With r²SCAN, we obtain for the (112) TaCoNiB2 surface (space group I-4m2, tetragonal) (treated as non-magnetic) a work function Φ of 4.9 eV. Calculations on the (010) surface of Y6Bi5Te7 (space group C222) with r2SCAN+rVV10 yield a work function Φ of 4.3 eV. With r²SCAN, we obtain for the (110) ZrNi2BeBC surface (space group I4mm, tetragonal) (treated as non-magnetic) a work function Φ of 4.0 eV. With r²SCAN, we obtain for the (0001) NiCuSi surface (space group P6_3/mmc, hexagonal) (treated as non-magnetic) a work function Φ of 4.6 eV. With GGA-PBEsol, we obtain for the (112) CoNiSi4 surface (space group P4/mmm, tetragonal) (treated as non-magnetic) a work function Φ of 5.0 eV. Calculations on the (102) LaInTe surface (space group P4/nmm, tetragonal) with r2SCAN+rVV10 yield a work function Φ of 4.2 eV. With r²SCAN, we obtain for the (20-1) MnBe2B2 surface (space group C2/m, monoclinic) a work function Φ of 3.9 eV. Calculations on the (112) ScHfAu4 surface (space group P4/mmm, tetragonal) with r²SCAN yield a work function Φ of 3.7 eV. With r²SCAN, we obtain for the (001) surface of Co2Pt (space group Cmcm) a work function Φ of 5.1 eV. Calculations on the (0001) kagome CoSn surface with r²SCAN yield a work function Φ of 4.6 eV. With r2SCAN+rVV10, we obtain for the (10-1) NdHf3S6 surface (space group C2/m, monoclinic) a work function Φ of 3.8 eV. With r²SCAN, we obtain for the (211) surface of TiWRe2 (space group Fm-3m) a work function Φ of 4.2 eV. Calculations on the (0001) BaMgZn4 surface (space group P6/mmm, hexagonal) with r²SCAN yield a work function Φ of 1.9 eV. Calculations on the (0001) surface of Rh3Sn2Ge (space group P-6) with r²SCAN yield a work function Φ of 4.6 eV. Calculations on the (112) surface of Sc6Au5 (space group Immm) with r²SCAN yield a work function Φ of 3.3 eV. Calculations on the (331) Ni2BeAl surface (space group Fm-3m, cubic) (treated as non-magnetic) with r²SCAN yield a work function Φ of 4.8 eV. With r²SCAN, we obtain for the (331) Rh2As surface (space group Fm-3m, cubic) a work function Φ of 4.7 eV. With r2SCAN+rVV10, we obtain for the (10-14) InGeTe2 surface (space group R-3m, rhombohedral) a work function Φ of 4.5 eV. With r²SCAN, we obtain for the (10-2) surface of NiPd3Si4 (space group P21/m) (no spin) a work function Φ of 4.8 eV. Calculations on the (110) Tc4GeSi surface (space group P4/mmm, tetragonal) with GGA-PBEsol yield a work function Φ of 4.6 eV. With r²SCAN, we obtain for the (10-10) MAX-phase Ti2GaN surface a work function Φ of 3.9 eV. With GGA-PBEsol, we obtain for the (311) C15 ZrV2 surface (space group Fd-3m, cubic) a work function Φ of 3.8 eV. Calculations on the (101) surface of Sc4TaN5 (space group C2/m) with r²SCAN yield a work function Φ of 2.1 eV. Calculations on the (111) Mo2TcGe surface (space group P4_2/mmc, tetragonal) with GGA-PBEsol yield a work function Φ of 4.3 eV.